tetragonal N5 Ta4 (space group I4/m) was studied in r2SCAN-L, where its density of states within about 0.4 eV of the Fermi level equals 0.189 states/eV per atom. Within DFT-LDA, 1T-TiTe2 (space group P-3m1) is found to have a density of states within about 0.4 eV of the Fermi level of 0.571 states/eV per atom. Within DFT-LDA, a S dopant on a N site (site 6 of 8) in trigonal N8 Nb3 Ta4 Zr1 (space group P3m1) (12.5% S) is found to have a density of states within about 0.4 eV of the Fermi level of 0.361 states/eV per atom. La substituting for Sc (next to 10 Cu and 8 Ni) in Sc2Ni5Cu5 (space group Pmmm) (1 in 4) was studied in DFT (r2SCAN), where its density of states within about 0.4 eV of the Fermi level equals 0.652 states/eV per atom. A Zn dopant on a Sn site in hexagonal C2 Ge1 Sn1 Ti4 (space group P-6m2) (1 in 4) was studied in optB86b-vdW, where its density of states within about 0.4 eV of the Fermi level equals 0.422 states/eV per atom. A vanadium dopant on a Cr site in C11b Cr₂Al (1 in 18) was studied in DFT (r2SCAN), where its density of states within about 0.4 eV of the Fermi level equals 0.721 states/eV per atom. In substituting for Mo in MoAl5 (space group R-3c) (1 in 8) was studied in DFT (r2SCAN), where its density of states within about 0.4 eV of the Fermi level equals 0.330 states/eV per atom. A Zr dopant on a Hf site in rhombohedral Cr3 Hf2 Mn1 (space group R-3m) (1 in 8) was studied in WC, where its density of states within about 0.4 eV of the Fermi level equals 0.852 states/eV per atom. Within r2SCAN+SOC, a Lu dopant on a Pt site (next to 10 Pt and 2 Ti) in tetragonal Pt8 Ti1 (space group I4/mmm) (1 in 24) is found to have a density of states within about 0.4 eV of the Fermi level of 0.700 states/eV per atom. Zn substituting for Al in B2 CoAl (space group Pm-3m) (1 in 16) was studied in optB88-vdW, where its density of states within about 0.4 eV of the Fermi level equals 0.434 states/eV per atom. cubic Cu1 Fe4 Mn1 O8 (space group F-43m) was studied in DFT (PBEsol), where its density of states within about 0.4 eV of the Fermi level equals 0.794 states/eV per atom, its spin polarisation near the Fermi level equals -73.07 % and its largest spin moment on one atom equals 3.573 μB. monoclinic Ag1 Au6 Zr1 (space group C2/m) was studied in hybrid DFT (HSE06), where its density of states within about 0.4 eV of the Fermi level equals 0.321 states/eV per atom.